## bare Cu(100), Sn atom (in C6H18N3Sn; bonded to 3 N, and to 2 Cu of the surface) of reacted Sn(NMe2)4 (split into C6H18N3Sn (on Cu) and C2H6N (on Cu)), coverage 0.99 per nm²
PBEsol ΔSCF on r2SCAN+rVV10 geometries results
remark: its lab check passed, but had no case like this; its calibration, in a metal, may not carry over; other products may be lower
Sn 3d5/2 core-level binding energy relative to EF (calibrated against one experimental peak): 485.32 eV

## a-Al2O3/a-InGaZnO4 stack, added Sn atom (bonded to 5 O at 1.96 to 2.13 Å; 0.5 Å into the amorphous InGaZnO4 from the interface) at Sn on Ga's site with added H (charge +2; 1.1 Å into the amorphous InGaZnO4 from the interface) in a stack
r2SCAN ΔSCF on HSE06 geometries results
remark: atoms' shifts narrowly missed their lab check; one small model of the interface; includes a wider rearrangement of the stack
Sn 3d5/2 core-level binding energy referenced to the a-InGaZnO4 VBM (calibrated against one experimental line): 485.77 eV

## clean rutile SnO2(110), surface Sn atom (bonded to 5 O, and to O of the adsorbate; 1.4 Å below the adsorbate-free surface's top heavy atom; one of 2 alike) beside reacted acetylacetone (enol) (split into C5H7O2 (on Sn) and H (on O)), adsorbed at an areal density of 0.78/nm²
PBEsol ΔSCF on r2SCAN+rVV10 geometries results
remark: its lab check passed, but had no case like this; its calibration, in a metal, may not carry over; other products may be lower
Sn 3d5/2 binding energy (referenced to the vacuum level of the adsorbate-free surface, calibrated to one measured line): 492.79 eV

## non-crystalline SiO2 carrying 4.1 OH per nm² of surface, Sn atom (in Cl2Sn; bonded to 2 Cl, and to 2 O of the surface) of the adsorbed product of the step O-H* + O-SnCl3* → (O)2SnCl2* + HCl (earlier: SnCl4 binds at O-H and loses Cl as HCl), adsorbed at an areal density of 0.69/nm²
r2SCAN ΔSCF on r2SCAN+rVV10 geometries results
remark: its lab check passed, but had no case like this; one small patch, and a learned potential made the glass; the surface is metastable, as it has a lower form; its calibration, in a metal, may not carry over; the product may have lower forms
Sn 3d5/2 binding energy (referenced to the vacuum level of the adsorbate-free surface, calibrated to one measured line): 494.07 eV

## amorphous InGaZnO4 with 6.9 OH per nm², Sn atom (in C2H7OSn; bonded to O and 2 C, and to O of the surface) of the adsorbed product of the step O-SnMe3* + H2O → O-SnMe2(OH)* + CH4 (earlier: SnMe4 binds at O-H and loses Me as CH4), coverage 0.86 per nm²
r2SCAN ΔSCF on r2SCAN+rVV10 geometries results
remark: its lab check passed, but had no case like this; one small patch, and a learned potential made the glass; the surface is metastable, as it has a lower form; its calibration, in a metal, may not carry over; the product may have lower forms
Sn 3d5/2 binding energy (referenced to the vacuum level of the adsorbate-free surface, calibrated to one measured line): 491.83 eV